First-principles data

Compound & Case & Functional & Remark & Oxygen-17 quadrupolar coupling C_Q [MHz] & Electric-field-gradient (EFG) asymmetry η \\
\hline
a-InGaZnO$_{4}$ at a low density of 4.75 g/cm³ & O atom (bonded to 2 In and 1 Zn at 1.89 to 2.10 Å), sample 2, generated by quenching, no defect introduced & r²SCAN & such values missed their lab check; a learned potential made the glass & 2.97 & 0.62 \\